crystal, space group, theory, ΔE_f [eV/atom]
Pb3SnSe4, C2/m, PET-OMat-S (machine-learned potential), -0.53
Cu5Ag3 intermetallic, Amm2, r2SCAN+rVV10+SOC, 0.13
ordered PbS0.25Se0.75, P4/mmm, HSE, -0.59
GaAlB2Sb4, Cm, GGA-PBEsol, 0.24